Computed values

- monoclinic Sr<sub>3</sub>CaRu<sub>2</sub>O<sub>9</sub> (P2<sub>1</sub>/c): r²SCAN number of 4d electrons per ruthenium atom in filled states 5.5, centre of gravity of the occupied Ru 4d states with respect to the top of the valence band -4.26 eV, number of 2p electrons per oxygen atom in filled states 5.1, centre of gravity of the occupied O 2p states with respect to the top of the valence band -2.70 eV
- AlGeTe3 (P-31m): r2SCAN shifted to the HSE06 gap + SOC computed absorption onset relative to the band gap 0.30 eV, E<sub>onset</sub> (direct absorption, α = 10/μm) 2.01 eV, coefficient of direct absorption for 589 nm light 13 per μm, limiting efficiency of a 0.5-micrometre-thick solar cell based on the direct absorption spectrum 23.3 %
- orthorhombic H<sub>2</sub>SeO<sub>4</sub> (P2<sub>1</sub>2<sub>1</sub>2<sub>1</sub>): r2SCAN+rVV10 conduction-band effective mass 0.63 m₀
- TiVO3 (R3c): r²SCAN mean V spin moment together with the spin it induces in its surroundings 2.61 μ_B